Calculated properties

With r2SCAN meta-GGA, we obtain for Nd8CdS9F8 (I4/mmm, tetragonal) (remark: 4f moments left out) a net magnetic moment μ of 0.00 μB per atom.